Computed values

We ran r2SCAN with a full core hole on an O atom (neighbours Zn at 1.98 Å (which has 4 O), In at 2.15 Å (4 O), In at 2.20 Å (5 O), In at 2.42 Å (6 O)) in low-density amorphous InGaZnO4 (5.24 g/cm³) (quenched configuration 5, free of defects, after an energy-lowering rearrangement, broadening width 1 eV, measured ZnO peak used as the energy calibration standard) (remark: such values missed their lab check; a learned potential made the glass) and found that its oxygen K-edge XAS onset (0.25 Mb cross-section threshold) is 531.27 eV, its normalized first moment of the O K-edge XAS spectrum over 528–548 eV is 538.26 eV, its location of the 1st of 3 maxima in the O K-edge absorption cross-section is 532.6 eV, its O K-edge NEXAFS peak energy (2nd peak out of 3) is 537.0 eV and its energy of the 3rd of 3 peaks in the O K-edge XAS spectrum is 543.9 eV.